Computed values

Crystal, Symmetry, Theory, Formation energy from the elements [eV per atom]
AlCuPdNi, I4̄m2, r2SCAN meta-GGA, -0.47
La₆As₃P₂S, C2/m, r2SCAN+rVV10, -1.96